First-principles data

With r²SCAN, we obtain for CrNi12Zn3 [P4/mmm] a density of 9.00 g/cm3, an E$_{compound}$ − E$_{competing}$ phases of 11 meV per atom, an E$_{coh}$ of 4.07 eV atom⁻¹ and a DOS(E$_F$) of 0.78 per eV per atom. With r²SCAN, we obtain for trigonal Ag$_2$GaAlO$_4$ [No. 164] a density of 6.79 g/cm3, an E$_{compound}$ − E$_{competing}$ phases of 9 meV per atom and an E$_{coh}$ of 4.72 eV atom⁻¹.